At the HSE06 level, tetragonal CaCu4P2 in P42/mnm, No. 136 shows a calculated band gap of 0.00 eV.

When bulk Si (BC8, Ia-3) is measured, the band gap is 0.03 eV (direct). According to PBEsol, a cubic Si(1 1 0) slab in Ia-3, No. 206 (hydrogen-terminated film, 9.3 Å thick) has a calculated band gap of 0.38 eV.

According to mBEEF, a rhombohedral Sc4CoPd2Zn(10-10) slab in R-3m, No. 166 (film 5.3 angstroms in thickness) has a calculated band gap of 0.00 eV.

According to HISS, an orthorhombic Sc2Co2Si(1 0 0) slab in Immm, No. 71 (film 3.8 angstroms in thickness) has a calculated band gap of 0.00 eV.

Experiment gives bulk CoPS (pyrite-type derivative, tetragonal) a band gap of 0.4 eV (298 K). At the HSE06 level, a monoclinic CoPS(0 1 0) slab in P21/c, No. 14 (film 13.4 angstroms in thickness) shows a calculated band gap of 0.88 eV.

According to PBEsol, a monoclinic Sc3GeTe2(0 1 0) slab in C2/c, No. 15 (film 6.0 angstroms in thickness) has a calculated band gap of 0.00 eV.

According to PBEsol+DMFT, Mn2Fe3Co2 in C2/m has a calculated band gap of 0.00 eV.

According to HSE06, a film with its surfaces parallel to the (001) planes of Sr2Pd (film thickness ~10 Å) has a calculated band gap of 0.00 eV.

At the AM05 level, triclinic Cu3AgPb2Te6 in P1, No. 1 shows a calculated band gap of 0.00 eV.

At the PBEsol level, rhombohedral SrBiO3 in R-3, No. 148 shows a calculated band gap of 0.58 eV.

According to HSE06, a film with its surfaces parallel to the (0001) planes of Sc2Ni6Si (slab thickness of about 11 Å, indexed in the ordered cell, Ni atoms nearest the surface replaced with Fe) has a calculated band gap of 0.00 eV.

According to r2SCAN, a film with its surfaces parallel to the (110) planes of ZrAuGa (~13 Å thick, outermost Ga replaced by Al) has a calculated band gap of 0.00 eV.